{"formula": "gas-phase ligand exchange Ir(Me-amd)(CO)2 + Si2H6 → IrH(CO)2 + CH3NC(CH3)N(CH3)SiH2SiH3", "case": "Me-amd: N,N'-dimethylacetamidinate", "xc": "transition-state theory with Eckart tunneling on ωB97M-V//ωB97X-D3(BJ)", "remark": "not checked against measurements", "log10 of the rate constant in cm³ molecule⁻¹ s⁻¹ (100 °C, high-pressure limit)": -24.6, "log10 of the rate constant in cm³ molecule⁻¹ s⁻¹ (200 °C, high-pressure limit)": -21.2, "log10 of the rate constant in cm³ molecule⁻¹ s⁻¹ (300 °C, high-pressure limit)": -19.9, "log10 of the rate constant in cm³ molecule⁻¹ s⁻¹ (400 °C, high-pressure limit)": -19.2}
{"formula": "lone Si ad-atom on Nb(110)", "xc": "r2SCAN+rVV10", "remark": "this method missed its lab check on barriers", "hopping diffusion barrier in the easiest direction [eV]": 0.525}